DFT results

| formula | space group | case | theory | remark | result |
|---|---|---|---|---|---|
| a-Ta2O5 (4.7 OH/nm²) | - | reaction Ru(tmm)(CO)3 → Ru(tmm)(CO)2* + CO (Ru(tmm)(CO)3 = tricarbonyl(trimethylenemethane)ruthenium) at a full inhibitor layer of bis(dimethylamino)dimethylsilane (bound by SiMe2(NMe2)2 + H* → SiC4H12N* + C2H7N; 3.1 per nm²), less one molecule per cell,, supercell area 1.27 nm², p_gas = 10 Pa | transition-state theory on rev-vdW-DF2//r²SCAN+rVV10 | not checked against measurements; one patch of a glass that a learned potential made; other bonds change too; the slab has a lower form; with estimated vibrations | log10 of the net rate per site in s⁻¹ at 150 °C, for this reaction in the absence of competing ones -18.9; log10 of the net rate per site in s⁻¹ at 250 °C, for this reaction in the absence of competing ones -15.5; log10 of the net rate per site in s⁻¹ at 350 °C, for this reaction in the absence of competing ones -13.1 |
| bare Ru(0001) surface versus a methylated amorphous SiO2 surface used to model SiOCH, with 2.8 Si-CH3 and 1.4 OH per nm² | - | initial uptake of bis(cyclopentadienyl)ruthenium after the inhibitor acetic acid (100 Pa; a full layer wherever it stays), 10 Pa precursor partial pressure | transition-state theory on optB88-vdW//r²SCAN+rVV10 (no better than guessing on published processes) | r2SCAN+rVV10 missed its lab check on sticking probabilities; first steps on ideal surfaces, not a film's selectivity; one patch of a glass that a learned potential made; the slab may have a lower form; this approach missed its lab check on selectivity; uptake on Ru(0001) may be too low | log10 of the ratio of the uptake rate on Ru(0001) to that on SiOCH at 150 °C -46.2; log10 of the ratio of the uptake rate on Ru(0001) to that on SiOCH at 250 °C -38.3; log10 of the ratio of the uptake rate on Ru(0001) to that on SiOCH at 350 °C -32.7 |
| PH2(tBu) adsorbed on α-cristobalite SiO2(101) with 4.9 single silanols per nm² | - | coverage 0.61 per nm², intact | r²SCAN+rVV10 | this method missed its lab check | E_ads (negative for stable adsorption) -0.60 eV |
| gas-phase reaction Hf(MeCp)2Me(OMe) + NH3 → Hf(MeCp)2(NH2)(OMe) + CH4 | - | - | r²SCAN-D4//PBE0-D3(BJ) | not checked against measurements | reaction enthalpy at 298 K -95.2 kJ mol⁻¹ |
| reaction 1/2 [RhCl(CO)2]2(g) → Rh(s) + 2 CO(g) + Cl(g) | - | - | CCSD(T) with measured sublimation enthalpies | - | ΔrH(298 K) 3.08 eV |
| Mo adatom on bare TiN(111), Ti-terminated | - | - | rev-vdW-DF2 | the program warned about an electronic state | d(ad–Ti), shortest, most stable site 2.47 angstrom; adatom z coordinate at its ground-state site, with the clean surface's topmost atom at z = 0 1.85 angstrom; atoms-in-molecules (AIM) charge at the lowest-energy site -0.78 e; magnitude of the Hirshfeld atomic spin population N↑ − N↓ of the adatom at the minimum-energy site 0.26 μ_B |
| chlorine transfer from adsorbed Ta(NH3)Cl3 to the N-terminated ε-TaN(10-11) surface to form adsorbed Ta(NH3)Cl2 | - | - | harmonic transition-state theory on optB88-vdW//rev-vdW-DF2 | the same calculation in rev-vdW-DF2 missed its lab check on barriers | log10 kf(200 °C) in s⁻¹ 9.9; log10 kf(300 °C) in s⁻¹ 10.3; log10 kf(400 °C) in s⁻¹ 10.6; common logarithm of the rate constant of the back reaction in s⁻¹ per site, at 300 °C and unit coverages 5.9 |
| the aqueous cleavage of the Ge-O bond of Ge(OH)F2-OGe(OH)3 (a cluster model of GeO2) by OH⁻ | - | 3 further explicit waters, etchant at 1 mol/L, associative path | LC-ωPBE-D3(BJ)/SMD//B3LYP-D4 | this method missed its lab check; the change with temperature is unreliable | log10 of the Eyring rate constant per bond (s⁻¹) at 80 °C and 1 M etchant 4.0 |
| hydrogen-passivated Si(100)-2×1 surface with one hydrogen atom on each dimer atom | - | etch step (*Si)2(*SiH)SiF + HF(g) → (*Si)2SiF2 + *SiH2 (HF breaking the Si-Si dimer bond; doped with As; As in place of a subsurface Si, two bonds from the site), periodic slab with a lateral area of 1.18 nm² | transition-state theory on RPBE//r²SCAN+rVV10 | r2SCAN+rVV10 missed its lab check on barriers; a state is metallic, and so sensitive to the k-mesh; for very heavy doping, and the dopant's effect is uncertain by about 0.1 eV | base-10 logarithm of the reaction rate in s⁻¹ per unoccupied site, starting from the gaseous reactant at 1 Torr and 25 °C -20.6; base-10 logarithm of the reaction rate in s⁻¹ per unoccupied site, starting from the gaseous reactant at 1 Torr and 250 °C -10.4; base-10 logarithm of the reaction rate in s⁻¹ per unoccupied site, starting from the gaseous reactant at 1 Torr and 600 °C -4.9 |
| SiH2Cl on the (111) surface of copper | - | - | RPBE//rev-vdW-DF2 | the same calculation in rev-vdW-DF2 missed its lab check | formation energy referenced to gas-phase SiH4, HCl and H2 -0.62 eV |
| interstitial O in a non-crystalline In-Ga-Zn mixed oxide (In:Ga:Zn = 1:4:1 by moles of metal) | - | O_a–O_b peroxo species when q = 0, r(O_a–Ga) = 1.96 Å, r(O_a–In) = 2.28 Å, r(O_b–Ga) = 1.97, 2.11 Å | HSE06 (relaxed in HSE06) | a learned potential made the glass; not checked against measurements, and a related check on crystals missed; the RPA puts such levels lower in energy; one site in one model | E_CBM - E(0/2−) 1.04 eV |
| PtAl | P213, no. 198 | free-standing (100) nanofilm (thickness 1.22 nm), thickness: 10 atomic layers, termination on both faces: Al/Pt cut 0.92 Å above the next Al/Pt layer, temperature: 300 K, current direction: less conductive in-plane <100> | PBEsol + non-self-consistent spin-orbit coupling on rescaled r²SCAN geometries | not checked against measurements | ballistic-limit G/W (chemical potential shift Δμ = -0.2 eV) 4.24 G₀/nm; ballistic-limit G/W (chemical potential shift Δμ = -0.1 eV) 4.34 G₀/nm; ballistic-limit G/W (chemical potential shift Δμ = +0.1 eV) 5.00 G₀/nm; ballistic-limit G/W (chemical potential shift Δμ = +0.2 eV) 5.02 G₀/nm |